Computed values

Compound  Functional  Result
H|Ge1Si1|H at −1% strain with 8.5×10¹² holes per cm²  r2SCAN meta-GGA  Stark shift of the gap 60 meV
Br|Si3|CH3 at +1% strain with 19×10¹² electrons per cm²  r2SCAN meta-GGA  Stark shift of the gap 24 meV; capacitance-equivalent thickness 1.45 nm
CN|Si3|H with 10×10¹² electrons per cm²  VASP (PBE, rigid bands)  Stark shift of the gap 2 meV; gate voltage -2.48 V; capacitance-equivalent thickness 1.80 nm
H|Si2Ge1|H at −2.8% strain with 8×10¹² holes per cm²  Ours   (LDA, charged gate)  Stark shift of the gap -88 meV